Si(100)-(2×1) slab with one OH at the same end of every dimer in a row and one H at the opposite end, C atom (in CH2; bonded to 2 H, and to 2 Si of the surface) of reacted CH2 (inserted into a surface Si-Si bond), areal coverage of 0.85 per square nanometer; r²SCAN ΔSCF on r²SCAN+rVV10 geometries (remark: the surface is metastable, as it has a lower form; other products may be lower); core-level C 1s binding energy (from the vacuum level of the adsorbate-free surface, calibrated to one measured line): 288.07 eV
Si2N2O in Cmc21, F on O's site next to F on O's site, charge -1, spin 1/2, about Cs symmetry, nucleus: O with 2 Si at 1.63 to 1.64 Å, 3.86 Å from the atom with the most spin, mean of 2 alike; PBEsol on HSE06 geometries (remark: this charge is never the stable one); isotropic ¹⁷O hyperfine coupling a: -5.95 MHz; axial ¹⁷O hyperfine coupling b (A∥ = a + 2b): -0.28 MHz; quadrupole coupling eQVzz/h of ¹⁷O: -5.27 MHz; net spin on the atom (in its Voronoi cell): 0.002 electrons
a-In–Ga–Zn–O with cation ratio In:Ga:Zn = 1:4:1, O atom (bonded to 3 Ga; 3.82 Å from the defect) (the lower in coupling of 2 such) at an O vacancy holding two H (charge 0; as two H on metals; the missing O was bonded to 2 Ga and 1 Zn; nearest metals Ga at 1.8 Å, Ga at 2.4 Å, Zn at 2.6 Å, Ga at 3.0 Å and Ga at 3.6 Å); HSE06 on r²SCAN geometries (remark: such values missed their lab check; a learned potential made the glass; includes a lasting rearrangement of the glass); quadrupole coupling C_Q of ¹⁷O: 5.68 MHz
α-cristobalite SiO2(101) with 4.9 single silanols per nm², reaction Y-O-H* + AlMe3 → Y-O-AlMe2* + CH4 (next cycle's ligand exchange; following O-H* + YCp3 → O-Y(C5H5)2* + CpH and then O-Y(C5H5)2* + H2O → O-Y(C5H5)(OH)* + CpH and then O-Y(C5H5)(OH)* + H2O → O-Y(OH)2* + CpH; the grafted Y is bonded to three O and one OH of the surface), 1.63 nm² cell; r²SCAN+rVV10 (remark: not checked against measurements; a surface group had already gained or lost an atom, unlike in the equation; the starting fragment isn't quite the equation's); adsorption energy before reaction (negative if bound): -2.12 eV; reaction energy (from the separated reactants to the separated products): -2.48 eV; reaction energy (from the separated reactants to the adsorbed products, before desorption): -2.56 eV; desorption energy of the gaseous product: 0.08 eV
gaseous AlFI, name: fluoroiodoaluminium; binary-encounter-Bethe (BEB) theory on G0W0 levels//ωB97X-D3(BJ) (remark: this method missed its lab check); peak total electron-impact ionization cross section: 9.40 Å²
indium gallium oxide (amorphous, 2 In per 1 Ga), In atom (with a share of the trapped electrons; neighbours O at 2.12, 2.23, 2.28 and 2.43 Å; nearest metal Ga at 2.96 Å; 1.72 Å from the defect) at an O vacancy (charge 0; the missing O was bonded to 2 In and 1 Ga; nearest metals In at 1.7 Å, Ga at 1.9 Å, In at 2.4 Å, In at 3.4 Å and In at 3.4 Å); LAK on r²SCAN geometries (remark: such values missed their lab check, which had only other elements; a learned potential made the glass; it may ionize in a larger cell); quadrupole coupling C_Q of ¹¹⁵In: -305 MHz; field-gradient asymmetry η: 0.41
single zirconium atom substituted into the ruthenium lattice 4.4 Å beneath the (10-11) face; RPBE on rescaled rev-vdW-DF2 geometries (remark: the same calculation in rev-vdW-DF2 missed its lab check on pure metals); substitution energy (Zr taken from solid Zr, Ru returned to solid Ru): -0.40 eV
reaction of adsorbed Ta(CH3)2(NH2)Cl2 with adsorbed H to form adsorbed Ta(CH3)(NH2)Cl2 and CH4 on the N-terminated (10-11) surface of ε-TaN; RPBE//rev-vdW-DF2 (remark: a bond is so stretched that an adsorbate may be little more than its pieces; the barrier may be far too high, as the path may not begin at the reactant's lowest pose); activation barrier from the separately adsorbed reactants: 1.28 eV